## Si (P21/m, No. 11), (010) face, slab thickness 7.7 Å, H-passivated
LDA results
remark: doubtful: it includes the strain energy of another functional's geometry
surface energy γ relative to the bulk crystal and gas-phase H2: 0.065 J m-2